1. MoSe2 with 10^20.7 niobium dopant atoms per cubic centimetre, synthesized at 1100 °C with the anion share set to 0.7: HSE06 defect energies with mass action log10 of the holes per cm³ 20.70, supersaturation -0.164 eV
2. 4H-SiC with aluminum doping of 10^20.7 cm⁻³ for a growth temperature of 1750 °C and an anion share of 0.8: our DFT code (r2SCAN) log10 of the holes per cm³ 20.70, acceptor level 0.160 eV, log10 of the solubility per cm³ 20.20, supersaturation 0.444 eV
3. crystal of WSe2 with tantalum doping of 10^18.5 per cm³, thermally annealed at 675 °C following 800 °C growth at anion share 1 under hydrogen at 10^−4 bar: our DFT code (r2SCAN) log10 of the holes per cm³ 18.11, log10 of the solubility per cm³ 20.31, supersaturation -0.735 eV
4. cadmium-doped CuInS2 with a dopant concentration of 10^19 cm⁻³, grown at 850 °C with anion and copper shares of 1 and 1 respectively: VASP (PBEsol) log10 of the holes per cm³ 20.62, log10 of the compensating charge per cm³ 18.14, log10 of the solubility per cm³ 20.39, supersaturation -0.327 eV
5. AlAs with 10^17.2 silicon dopant atoms per cubic centimetre, synthesized at 900 °C with the anion share set to 0.1: VASP (PBEsol) log10 of the holes per cm³ 16.78, log10 of the solubility per cm³ 18.72, supersaturation -0.368 eV
6. ZnTe with 10^18.25 phosphorus dopant atoms per cubic centimetre, synthesized at 550 °C with the anion share set to 0.6: HSE (33% exact exchange) defect energies in mass action log10 of the holes per cm³ 18.10
7. GaP, doped with 10^17.24 cm⁻³ Zn, grown at 710 °C with anion share 0.5: VASP (PBEsol with hybrid band edges) log10 of the holes per cm³ 17.20, log10 of the compensating charge per cm³ 13.53, supersaturation -0.653 eV
8. Cu2O with 10^16 nitrogen dopant atoms per cubic centimetre, synthesized at 1100 °C with the anion share set to 1: VASP (PBEsol) log10 of the holes per cm³ 20.81, log10 of the solubility per cm³ 16.30, supersaturation -0.0817 eV
9. SnSe with 10^19.9 sodium dopant atoms per cubic centimetre, synthesized at 500 °C with the anion share set to 1: VASP (PBEsol with hybrid band edges) log10 of the holes per cm³ 19.90, acceptor level 0.00163 eV, log10 of the compensating charge per cm³ 15.71, log10 of the solubility per cm³ 20.05, supersaturation -0.0575 eV
10. GaAs, doped with 10^19.55 cm⁻³ Zn, grown at 875 °C with anion share 0.45: HSE (33% exact exchange) defect energies in mass action log10 of the holes per cm³ 19.55, log10 of the compensating charge per cm³ 15.85, supersaturation -0.227 eV
11. GaAs with 10^17.4 beryllium dopant atoms per cubic centimetre, synthesized at 800 °C with the anion share set to 0.5: VASP (PBEsol with hybrid band edges) log10 of the holes per cm³ 17.36, supersaturation -1.11 eV
12. GaSe with 10^16.5 beryllium dopant atoms per cubic centimetre, synthesized at 900 °C with the anion share set to 0: VASP (PBEsol with hybrid band edges) (remark: an upper limit) log10 of the holes per cm³ 0.0000
13. as-grown Ge:Al (Al concentration 10^19.63 cm⁻³, growth at 900 °C): VASP (PBEsol with hybrid band edges) log10 of the holes per cm³ 19.63, acceptor level 0.00694 eV, supersaturation -0.484 eV
14. BAs doped to 10^17.15 cm⁻³ with carbon and heat-treated at 700 °C following growth at 900 °C in 10^−1 bar of hydrogen with the anion chemical potential a fraction 0 of the way from the anion-poor to the anion-rich limit: VASP (PBEsol) log10 of the holes per cm³ 17.10, acceptor level 0.0424 eV, log10 of the compensating charge per cm³ 12.79, supersaturation 0.125 eV
15. SnS, doped with 10^18.6 cm⁻³ Na, grown at 290 °C with anion share 1: HSE (33% exact exchange) defect energies in mass action log10 of the holes per cm³ 18.61, supersaturation -0.0820 eV
16. ZnTe–1% CdTe solid solution with 10^17.5 cm⁻³ Li doping, grown at 950 °C (anion share 0.5): our DFT code (r2SCAN) log10 of the holes per cm³ 18.45, supersaturation -0.940 eV